Computed values

compound	space group	case	functional	remark	result
B3 AlP	-	+1% (001) biaxial strain	RPBE	-	E_strained − E_unstrained 1.599 meV per atom; average in-plane stress (σxx + σyy)/2 (tensile > 0) 1.221 GPa
tetragonal InBN2	P-4m2	-0.5% (001) biaxial strain	PET-OMAD-S (machine-learned potential)	-	E_strained − E_unstrained 0.568 meV per atom; average in-plane stress (σxx + σyy)/2 (tensile > 0) -1.846 GPa
wurtzite ZnS	P63mc	+1.5% biaxial strain in the (0001) plane	LDA	-	E_strained − E_unstrained 4.388 meV per atom; average in-plane stress (σxx + σyy)/2 (tensile > 0) 2.452 GPa
delafossite AgInO2	R-3m	-0.5% biaxial strain in the (0001) plane	PET-MAD-S 1.6+D3(BJ) (machine-learned potential)	-	E_strained − E_unstrained 0.460 meV per atom; average in-plane stress (σxx + σyy)/2 (tensile > 0) -1.026 GPa
BeZnS2	P3m1	+3% biaxial strain in the (0001) plane	PBE	-	E_strained − E_unstrained 14.57 meV per atom; average in-plane stress (σxx + σyy)/2 (tensile > 0) 4.512 GPa
ScInN2	P3m1	+2.4% biaxial strain in the (0001) plane	PBE	-	E_strained − E_unstrained 10.53 meV per atom; average in-plane stress (σxx + σyy)/2 (tensile > 0) 4.391 GPa
body-centered cubic Mo	-	+4.5% [001]/[110] shear strain	PBE	doubtful	E_strained − E_unstrained 10.78 meV per atom
trigonal MgGeN2	P3m1	+3% (0001) biaxial strain, out-of-plane dimension fixed	r2SCAN	-	E_strained − E_unstrained 23.01 meV per atom; average in-plane stress (σxx + σyy)/2 (tensile > 0) 9.801 GPa
zinc-blende SnGe	-	-1.6% (001) biaxial strain	MACE-MPA-0 (machine-learned potential)	-	E_strained − E_unstrained 2.844 meV per atom; average in-plane stress (σxx + σyy)/2 (tensile > 0) -1.020 GPa
tetragonal gallium aluminum nitride (GaAl2N3)	I4/mmm	-2.25% (100) biaxial strain	r2SCAN	-	E_strained − E_unstrained 19.25 meV per atom; average in-plane stress (σxx + σyy)/2 (tensile > 0) -16.41 GPa
rhombohedral tantalum niobium nitride (Ta2NbN3)	R32	+1.2% (0001) biaxial strain	PBEsol	-	E_strained − E_unstrained 7.366 meV per atom; average in-plane stress (σxx + σyy)/2 (tensile > 0) 9.284 GPa
trigonal HfSiC2	P3m1	under uniaxial strain of -2.4% in the [1-100] direction, other dimensions fixed	PBEsol	-	E_strained − E_unstrained 7.279 meV per atom; longitudinal stress in uniaxial tension (+) or compression (−) -7.158 GPa
zinc-blende CdTe	F-43m	+3% biaxial strain in the (001) plane	revPBE+D3(BJ)	-	E_strained − E_unstrained 5.960 meV per atom; average in-plane stress (σxx + σyy)/2 (tensile > 0) 0.905 GPa
alpha-CaF2	-	under uniaxial strain of +1% in the [001] direction	PBE+D3	-	E_strained − E_unstrained 0.586 meV per atom; longitudinal stress in uniaxial tension (+) or compression (−) 1.355 GPa
tetragonal Li2CN2	I4/mmm	under uniaxial strain of -1% in the [001] direction	PET-OMAD-S (machine-learned potential)	-	E_strained − E_unstrained 0.343 meV per atom; longitudinal stress in uniaxial tension (+) or compression (−) -0.927 GPa
zinc-blende InP	-	under uniaxial strain of -1% in the [111] direction	LDA	-	E_strained − E_unstrained 0.859 meV per atom; longitudinal stress in uniaxial tension (+) or compression (−) -1.103 GPa
rock-salt BaSe	-	+1% (001) biaxial strain	SCAN	-	E_strained − E_unstrained 1.802 meV per atom; average in-plane stress (σxx + σyy)/2 (tensile > 0) 0.929 GPa
A-La2O3	-	under uniaxial strain of -3.6% in the [0001] direction, other dimensions fixed	LAK	-	E_strained − E_unstrained 10.56 meV per atom; longitudinal stress in uniaxial tension (+) or compression (−) -5.024 GPa
zinc-blende AlAs	F-43m	under uniaxial strain of +2.25% in the [111] direction	PET-MAD-S 1.6 (machine-learned potential)	-	E_strained − E_unstrained 4.480 meV per atom; longitudinal stress in uniaxial tension (+) or compression (−) 2.773 GPa
rutile GeO2	-	-3.6% (001) biaxial strain	CHGNet 0.3.0 (machine-learned potential)	-	E_strained − E_unstrained 25.75 meV per atom; average in-plane stress (σxx + σyy)/2 (tensile > 0) -11.61 GPa
B4 ZnO	-	+2% (0001) biaxial strain	Tersoff (force field)	-	E_strained − E_unstrained 6.500 meV per atom; average in-plane stress (σxx + σyy)/2 (tensile > 0) 4.422 GPa
gamma-MoC	-	under uniaxial strain of +1.5% in the [11-20] direction	PET-OMat-S (machine-learned potential)	-	E_strained − E_unstrained 3.542 meV per atom; longitudinal stress in uniaxial tension (+) or compression (−) 7.468 GPa
rock-salt ZrC	-	+1.5% (001) biaxial strain	PET-OMAD-S (machine-learned potential)	-	E_strained − E_unstrained 9.541 meV per atom; average in-plane stress (σxx + σyy)/2 (tensile > 0) 7.814 GPa
MgO	Fm-3m	+4.5% shear strain between [110] and [001]	PBE	-	E_strained − E_unstrained 8.688 meV per atom; tangential stress 6.452 GPa
rock-salt HfC	-	+1% (110) biaxial strain	PET-OMat-S (machine-learned potential)	-	E_strained − E_unstrained 3.793 meV per atom; average in-plane stress (σxx + σyy)/2 (tensile > 0) 4.859 GPa
cubic GaSb	-	-1.2% (001) biaxial strain	PET-MAD-S 1.6 (machine-learned potential)	-	E_strained − E_unstrained 1.930 meV per atom; average in-plane stress (σxx + σyy)/2 (tensile > 0) -0.921 GPa
rocksaline MoMgN2	-	+2% (0001) biaxial strain	PBEsol	-	E_strained − E_unstrained 15.69 meV per atom; average in-plane stress (σxx + σyy)/2 (tensile > 0) 12.93 GPa
cubic intermetallic CsAu	Pm-3m	+0.8% (110) biaxial strain	AM05	-	E_strained − E_unstrained 0.473 meV per atom; average in-plane stress (σxx + σyy)/2 (tensile > 0) 0.218 GPa
SiC	P-6m2	-0.5% biaxial strain in the (0001) plane	GFN1-xTB (tight binding)	doubtful: it relaxed to a cell whose proportions differ from the given one's by over 8%	E_strained − E_unstrained 1.572 meV per atom; average in-plane stress (σxx + σyy)/2 (tensile > 0) -3.191 GPa
L12 Cu3Pd	Pm-3m	+1.6% (001) biaxial strain, out-of-plane dimension fixed	CHGNet 0.3.0 (machine-learned potential)	-	E_strained − E_unstrained 5.751 meV per atom; average in-plane stress (σxx + σyy)/2 (tensile > 0) 4.253 GPa
rock-salt NaF	Fm-3m	under uniaxial strain of -1% in the [111] direction	PBE	-	E_strained − E_unstrained 0.269 meV per atom; longitudinal stress in uniaxial tension (+) or compression (−) -0.661 GPa
hawleyite (CdS)	-	under uniaxial strain of +3.6% in the [111] direction	PBEsol	-	E_strained − E_unstrained 6.665 meV per atom; longitudinal stress in uniaxial tension (+) or compression (−) 2.630 GPa